Simulation summary

YAl$_3$O$_6$ (space group C2/m), neutral O vacancy (next to 3 Al), 30-atom host supercell | DFT-PBE | mean outward shift of the defect site's first shell of neighbours: -0.069 Å | largest shift of a host atom: 0.540 Å
TiNbAlC (space group P$\bar{3}$m1), neutral C vacancy (next to 6 Ti), 32-atom host supercell | DFT-PBEsol | mean outward shift of the defect site's first shell of neighbours: 0.068 Å | largest shift of a host atom: 0.069 Å
GeCSi$_{10}$ (space group P1), neutral Si vacancy (site 9 of 10), 36-atom host supercell | DFT-PBE | mean outward shift of the defect site's first shell of neighbours: -0.279 Å | largest shift of a host atom: 0.575 Å
ZrTa$_2$Nb$_3$N$_6$ (space group Cm), neutral antisite Zr on the Ta sublattice (site 1 of 2), 36-atom host supercell | DFT-PBEsol | mean outward shift of the defect site's first shell of neighbours: 0.053 Å | largest shift of a host atom: 0.057 Å